Calculated properties

Calculations on one Kr atom in vitreous ZrSiO4 (at one cell's bottleneck, in a ring of 1 Zr, 6 Si and 7 O atoms, centred 1.67 Å from the nearest atom of the undisturbed glass, closest contact Kr to O 2.67 Å) with PBE0-D3(BJ) on r2SCAN+rVV10 geometries (remark: not checked against measurements; a learned potential made the glass) yield a gas permeation barrier, taken as the maximum insertion energy along the easiest path through the glass with respect to the free gas of 3.13 eV and an Ea for diffusion (highest transition state on the easiest route through the glass vs. the most stable site) of 3.04 eV.
Calculations on the ligand transfer F* + BCl3 → Cl* + BFCl2, which hands Cl to a top Al atom (originally bonded to 5 F) on α-AlF3(11-20) (1.39 nm² cell) with HSE06-D3(BJ)//r2SCAN+rVV10 (remark: not checked against measurements) yield an adsorption energy before reaction (negative if bound) of -1.20 eV, a reaction energy ΔE = E(separated products) − E(separated reactants) of -0.36 eV, an energy of the adsorbed products relative to the separated reactants, before desorption of -0.93 eV and a ΔE_des of the gaseous product of 0.57 eV.
With RPBE//rev-vdW-DF2, we obtain for the dissociation of adsorbed H2O into OH* and H* on Ru(10-15) bearing 1.2 2,3-dimethyl-1,3-butadiene per nm² (1.69 nm² cell, dmbd: 2,3-dimethylbutadiene) (remark: the clean surface's cell may differ in width) a transition-state destabilisation relative to the clean surface, both energies referenced to the gas (positive = less stable) of 0.01 eV.
Calculations on the mean spectrum of 8 random O atoms in amorphous InGaZnO4 quenched at 270 K/ps (pristine, quenched model 5, 1 eV broadening, energies calibrated against the measured ZnO peak) with r2SCAN with half a core hole (remark: not checked against measurements; a learned potential made the glass) yield a σ_peak (O K-edge absorption, 1st of 2 peaks) of 1.08 Mb and an O K-edge XAS intensity at the top of peak 2 of 2 (as a cross section) of 0.82 Mb.
With DD-PBE0 on HSE06 geometries, we obtain for the H-Zr pair (H_i–Zr_Hf) in monoclinic hafnia (charge 0, spin 1/2, about C1 symmetry, nucleus: Hf with 7 O at 2.05 to 2.25 Å, 3.53 Å from the atom with the most spin) (remark: this charge is never the stable one) a Voronoi atomic spin population ρ of 0.010 electrons.
Calculations on H replacing N (H_N) in β-silicon nitride [No. 176] (2c site of nitrogen on the threefold axis, q = -2, H relaxed to an off-site position resembling an interstitial adjacent to a vacancy, no scattering by free carriers, direction average) with PBEsol (partly with r2SCAN force constants) + T-matrix and Boltzmann transport (remark: the same calculation in r2SCAN missed its lab check on dopants that give free carriers; the defect's scattering is probably a little low; this method makes the pure crystal's conductivity far too high; rough, as an atom is too loosely held to be harmonic) yield a lattice heat conductivity for 1 × 10¹⁷ defects per cubic centimetre at 300 K of 163 W/m·K, a phonon heat conductivity for 1 × 10¹⁸ defects per cubic centimetre at 300 K of 160 W/m·K, a lattice thermal conductivity at 300 K for a defect concentration of 1 × 10¹⁹ cm⁻³ of 141 W/m·K, a kph (300 K, defect conc. 1e20 cm⁻³) of 77.9 W/m·K and a lattice thermal conductivity at 300 K for a defect concentration of 1 × 10²¹ cm⁻³ of 27.4 W/m·K.
Calculations on the dissociation of adsorbed CCCHC(O)CO into adsorbed CCCHC(C)O and O on Rh(100) with rev-vdW-DF2 (remark: not checked against measurements) yield a ΔE of reaction with adsorbates at infinite separation of 0.09 eV.
With RPBE, we obtain for interstitial B at the coincidence interface of tetragonal MoSi2(110) with N-terminated wurtzite AlN(000-1) (one solute atom per 0.71 nm², matched at 4:9 surface cells, rotated by 0.1°, AlN strained by -2.8% and -3.1%) (remark: the same calculation in r2SCAN missed its lab check; an idealized interface, with no sites tried inside the AlN; the fracture surfaces are metastable; the conductor would break within itself first; includes a transfer of charge that parted faces wouldn't have) a Δ(2γ_int) per solute atom in the Rice-Wang model, solute on the AlN fracture surface (negative = embrittling) of -4.13 eV.
With hybrid DFT (HSE06), we obtain for N on O's site next to Y on Zr's site in monoclinic ZrO2 [P21/c] (charge +1, spin 1/2, on the O site with 3 Zr at a mean 2.09 Å, about C1 symmetry, nucleus: Zr with 6 O at 2.07 to 2.28 Å and 1 N at 2.28 Å, 2.28 Å from the atom with the most spin) (remark: the isotropic part is numerically unsure by about 3 MHz; the isotropic part lacks core polarization) an A(⁹¹Zr) principal value (smallest in magnitude) of 9.09 MHz, an intermediate-magnitude principal value of the ⁹¹Zr hyperfine tensor of 9.49 MHz and a zirconium-91 principal hyperfine coupling (largest in magnitude) of 11.3 MHz.
With DFT (r2SCAN), we obtain for In on W's site in amorphous W50Si20N30 (mean over sites) (remark: not checked against measurements; a learned potential made the glass; only 1 site gave a value; sites were chosen for an easy hop of the host's atom) a dopant–vacancy pair binding energy, adjacent W vacancy, positive if attractive of 0.73 eV, a vacancy-mediated migration barrier into an adjacent W vacancy of 0.37 eV and a ΔEa vs W self-diffusion, vacancy hop (barrier difference − binding) of -2.53 eV.
With DFT (r2SCAN), we obtain for the 15 O atoms (those within 4 Å of the defect) at an O vacancy holding one H (charge -1; as H on metal; the missing O was bonded to 3 Ga; nearest metals Ga at 1.5 Å, Ga at 1.9 Å, Ga at 2.0 Å, Zn at 2.5 Å and Zn at 3.4 Å) in amorphous gallium-zinc oxide (1:2 Ga:Zn) (remark: not checked against measurements; a learned potential made the glass; it may ionize in a larger cell; metals trap two of the electrons, and in HSE06 such forms are almost never as stable as charge +1; without the cell's charged background, about 0.2 eV higher per unit of positive charge) a mean O 1s binding energy shift in the initial-state approximation, relative to the same atoms without the defect of -0.20 eV.
With RPBE//rev-vdW-DF2, we obtain for COOH adsorbed on Al/Ru-terminated RuAl(110) (remark: the same calculation in rev-vdW-DF2 missed its lab check) a ΔE_form with H2O, CH4 and H2 gases as the energy reference of 1.77 eV.
Calculations on N in an interstitial position (N_i) in wurtzite beryllium oxide [No. 186] (q = -1, without phonon-carrier scattering, orientational average) with PBEsol (partly with r2SCAN force constants) + T-matrix and Boltzmann transport (remark: the same calculation in r2SCAN missed its lab check on dopants that give free carriers; the defect's scattering is probably a little low) yield a critical defect concentration for a 10% drop in κL at 300 K of 6.4e+18 cm^-3 and a critical defect concentration for a 50% drop in κL at 300 K of 7.5e+19 cm^-3.
With ωB97M-V/SMD//B3LYP-D4 with no outer waters, we obtain for aqueous [Mn(C4H5O6)(H2O)4]⁺ (octahedral, sextet, ligand bound by 1 alcohol OH and 1 carboxyl O, protonated at alcohol O, carboxyl O and coordinated alcohol O; ligand, in any protonation state: L-tartrate) an intrinsic atomic orbital (IAO) charge of the Mn atom of 1.46 e, an IAO-based charge of coordinated L-(+)-tartrate of -0.73 e, a mean net charge per inner-sphere water molecule in the intrinsic atomic orbital basis of 0.07 e, a partial charge on the most positive H atom from intrinsic atomic orbital analysis of 0.436 e and a spin population at the Mn center of 4.80.
Calculations on the aqueous equilibrium [Zr(OH)4(H2O)2] + C6H13NO4 ⇌ [Zr(C6H10NO4)(OH)(H2O)2] + 3 H2O (ligand, in any protonation state: bicinate) with ωB97M-V/C-PCM//B3LYP-D4 with no outer waters (remark: not checked against measurements, and ωB97M-V/SMD's mean absolute error on binding constants is 9.3 log units) yield a base-10 logarithm of the equilibrium constant at 25 °C of 10.9.
Calculations on layered hexagonal (held flat) AlN with Mg on 12.5% of the cation sites and Hf on 12.5% of the cation sites, with the dopants filling whole columns along c (Al36Mg6Hf6N48 periodic cell, no epitaxial constraint, relaxed lattice) with HSE06 on r2SCAN+rVV10 geometries (remark: not checked against measurements) yield an E_VBM − E_VBM(wurtzite), aligned at the anions of 1.04 eV and an E_CBM − E_CBM(wurtzite), aligned at the anions of -0.28 eV.
Calculations on layered hexagonal phase of ZnO with a beryllium cation fraction of 25%, constrained to stay flat (εxx = εyy = +2% referred to the wurtzite phase's (0001) plane, one SQS realization, Zn36Be12O48) with DFT (r2SCAN) (remark: not checked against measurements) yield an energy relative to the wurtzite film of 175.4 meV per formula unit.
With transition-state theory on PBEsol with r2SCAN+rVV10's prefactor, we obtain for the Co monomer on Cu(111) with a quarter of the first-layer atoms replaced by Pb (remark: not checked against measurements; the added element's arrangement is assumed) a jump rate per path along the easiest diffusion direction at 25 °C of 74 s⁻¹, a jump rate per path along the easiest diffusion direction at 100 °C of 10000 s⁻¹, a jump rate per path along the easiest diffusion direction at 250 °C of 2.7e+06 s⁻¹ and a jump rate per path along the easiest diffusion direction at 400 °C of 5.9e+07 s⁻¹.
Calculations on an In atom (bonded to 5 O; 2.99 Å from the defect) at an O vacancy holding one H (charge +1; as H on metal; the missing O was bonded to 2 Ga and 1 Zn; nearest metals Ga at 1.7 Å, Ga at 1.7 Å, Zn at 2.6 Å, Ga at 3.5 Å and Zn at 3.5 Å) in non-crystalline In–Ga–Zn oxide with [In]:[Ga]:[Zn] = 2:3:1 with LAK on r2SCAN geometries (remark: such values missed their lab check, which had only other elements; a learned potential made the glass; includes a lasting rearrangement of the glass) yield an indium-115 quadrupolar coupling C_Q of 101 MHz.
With hybrid DFT (HSE06), we obtain for the vacancy-F pair (V_Ge–F_O) in quartz-type germania (charge 0, spin 1/2, about C1 symmetry, nucleus: O with 2 Ge at 1.74 to 1.75 Å, 2.88 Å from the atom with the most spin) a p-orbital spin population in the atom's PAW sphere of 0.011 electrons.
With ωB97M-V/SMD//B3LYP-D4, we obtain for the second intermediate in the aqueous cleavage of the Ge-N bond of GeF3-NHGe(OH)3 (a cluster model of the oxidised surface of a nitride of Ge) by HF with H3O⁺ (3 further explicit waters, etchant at 1 mol/L, its parts already together, associative path; at this point: adduct) a Wiberg index of the scissile Ge–N bond to the leaving group of 0.49, a charge of the central Ge in Knizia's intrinsic atomic orbital scheme of 1.88 e, a partial charge on the leaving nitrogen from intrinsic atomic orbital analysis of -0.88 e and a Wiberg bond index (WBI) for the new Ge-O bond of 0.71.
With DFT (r2SCAN), we obtain for O diffusion in bulk fcc Ag (remark: this method missed its lab check) a ΔEm, O interstitial of 0.47 eV.
Calculations on substitutional Cu on the Ga site at the Ga-core 30° Shockley partial in GaSb (gallium antimonide) [No. 216] (Burgers vector 1/6⟨112⟩, line along ⟨110⟩, glide plane (111), core structure: glide set, with its core atoms paired along the line, one defect per 17.3 Å of line) with HSE06 on r2SCAN geometries (remark: the same calculation in r2SCAN missed its lab check in Si; an electronic state is unsure) yield an Eb to the dislocation (Eb > 0 attractive), EF at midgap, q_core = 0, q_bulk = -2 of 0.26 eV, a defect–dislocation binding energy for q = 0, positive for attraction of 0.79 eV, a defect–dislocation binding energy for q = -1, positive for attraction of 0.22 eV and a defect–dislocation binding energy for q = -2, positive for attraction of -0.03 eV.
Calculations on a Cl atom (in Cl2MoO; bonded to Mo, and to Si of the surface) of reacted MoOCl4 (split into Cl2MoO (on Co and Si), Cl (on Si) and Cl (on Co and Si)) on CoSi2(111) without adsorbates, its outer trilayer consisting of one Co plane between two Si planes (adsorbate coverage of 0.91 per nm²) with PBEsol ΔSCF on r2SCAN+rVV10 geometries (remark: not checked against measurements; other products may be lower) yield a Cl 2p3/2 BE shift (after adding the work function of the surface without adsorbates, reference: Cl attached to Mo in MoOCl4 vapor) of -2.11 eV.
Calculations on Cd on In's site in bixbyite In2O3 [Ia-3] (charge +1, spin 1, on the In site with 6 O at a mean 2.19 Å, about C2 symmetry, nucleus: Cd with 6 O at 2.15 to 2.36 Å, part of the defect, 2.34 Å from the atom with the most spin) with PBEsol on HSE06 geometries (remark: a lower, rearranged state exists; the isotropic part lacks core polarization) yield an A_iso(¹¹¹Cd) of 201 MHz and an anisotropic ¹¹¹Cd hyperfine coupling constant b (A∥ = a + 2b) of 9.62 MHz.
With DD-PBE0 on HSE06 geometries, we obtain for Tc replacing Si (Tc_Si) in α-quartz silica (charge -1, spin 2, about C2 symmetry, nucleus: O with 1 Si at 1.58 Å and 1 Tc at 1.96 Å, 1.96 Å from the atom with the most spin, mean of 2 alike) an isotropic part of the ¹⁷O hyperfine tensor of -7.30 MHz, an electron–nuclear dipolar coupling constant T for ¹⁷O (A∥ = A_iso + 2T) of -2.13 MHz, a ¹⁷O quadrupolar coupling constant CQ of -3.73 MHz and a Voronoi atomic spin population ρ of 0.146 electrons.
With ωB97M-V/C-PCM//B3LYP-D4, we obtain for HF2⁻-induced rupture of the Si–Si bond in the model SiGe cluster Si(OH)3-Si(SiH3)2GeH3 in water (3 additional explicit water molecules, 1 M etchant, associative mechanism) (remark: this method missed its lab check) a ΔGPC relative to isolated reactants (T = 25 °C) of -97.3 kJ mol⁻¹.
Calculations on an In atom (bonded to 5 O; 3.28 Å from the defect) at an O vacancy (charge 0; the missing O was bonded to 2 In, 1 Ga and 1 Zn; nearest metals Zn at 1.7 Å, In at 2.1 Å, In at 2.1 Å, Ga at 2.5 Å and In at 3.3 Å) in non-crystalline In–Ga–Zn oxide with [In]:[Ga]:[Zn] = 1:2:1 with HSE06 on r2SCAN geometries (remark: such values missed their lab check, which had only other elements; a learned potential made the glass) yield an indium-115 quadrupolar coupling C_Q of -118 MHz.
Calculations on Si–As bond cleavage in SiF3–AsH2 (cluster model of As-doped Si) by aqueous OH⁻ (3 additional explicit water molecules, 1 M etchant, associative mechanism) with ωB97M-V/SMD//B3LYP-D4 (remark: this method missed its lab check; no saddle was found, so a constrained structure stands in for it) yield a relative Gibbs energy of TS1 (Si-O bond forming and H transfer, 25 °C, separated reactants taken as zero) of 40.4 kJ mol⁻¹.
Calculations on a surface O atom (bonded to H and Al, and to Ta of the adsorbate; donating 2 H bonds to O; 0.3 Å above the adsorbate-free surface's top heavy atom) beside intact adsorbed Ta(OEt)5 on α-Al2O3 (0001) (hydroxylated, bridging OH: 15.3 nm⁻²) (adsorbate coverage of 0.73 per nm²) with r2SCAN+rVV10 yield an O-H bond distance of 0.99 Å, an O-Al bond distance of 1.91 Å, a distance from surface O to the bonded Ta atom of the adsorbate of 2.18 Å and a minimum hydrogen–acceptor distance in hydrogen bonds donated to oxygen of 1.91 Å.
Calculations on a Ga atom (bonded to 4 O; 3.59 Å from the defect) at an O vacancy holding one H (charge +1; as H on metal; the missing O was bonded to 1 In and 2 Ga; nearest metals Ga at 1.7 Å, In at 2.2 Å, Ga at 2.8 Å, Ga at 3.0 Å and Ga at 3.3 Å) in amorphous indium-gallium oxide (1:5 In:Ga) with DFT (r2SCAN) (remark: such values missed their lab check; a learned potential made the glass; includes a lasting rearrangement of the glass) yield a ⁷¹Ga quadrupolar coupling constant C_Q of -9.6 MHz and an EFG asymmetry parameter η of 0.82.
With DFT (r2SCAN), we obtain for Mg on Hf's site next to Y on Zr's site in HfZrO4 [Pc] (polar orthorhombic phase, Hf and Zr in alternate (001) planes, charge -1, atom: Y with 8 O at 2.21 to 3.04 Å, part of the defect) a ground-state partial charge on yttrium from Bader analysis of 2.24 e.